DFT results

| Compound | Space group | System | Functional | Calculated E$_{gap}$ [eV] |
|---|---|---|---|---|
| langasite Ba$_3$Fe$_3$Si$_2$TaO$_{14}$ | - | parallel spins | LC-ωPBE | 9.2 |
| Fe4Pt3Ag2 | C2/m | - | PBEsol+DMFT | 0.0 |
| C7H6Bi2 | P21 | - | evGW0@PBEsol | 2.5 |
| orthorhombic NiRh$_2$Cs$_2$S$_4$ | Cmme, #67 | ε$_{biax}$ = -0.8% in the (001) plane | hybrid DFT (HSE06) | 0.7 |
| Ni7PtSn8 | P-3m1 | -2.25% uniaxial strain along [1-100] | hybrid DFT (HSE06) | 0.0 |
| rhombohedral Sb$_4$Te$_3$ | R$\bar{3}$m, #166 | -4.5% [11$\bar{2}$0] uniaxial strain, lateral dimensions fixed | hybrid DFT (HSE06) | 0.0 |
| Ir8Ni | I4/mmm | -1% biaxial strain in the (110) plane | DFT (r2SCAN) | 0.0 |
| tetragonal Ni$_2$ZrSi$_2$ | I4/mmm, #139 | [100]–[001] shear strain: +6.75% | hybrid DFT (HSE06) | 0.0 |
| tetragonal Bi$_5$Cu$_4$Y$_2$ | I4/mmm, #139 | - | hybrid DFT (HSE06) | 0.0 |
| GaVO4 | Pnc2 | - | hybrid DFT (HSE06) | 3.4 |
| orthorhombic RuMoSi | Pnma, #62 | - | HSEsol+SOC | 0.0 |
| hexagonal Zn$_2$Sc$_2$SiGe | P$\bar{6}$m2, #187 | in the unit cell of Eu$_2$Zn$_2$SiGe | DFT (PBEsol) | 0.0 |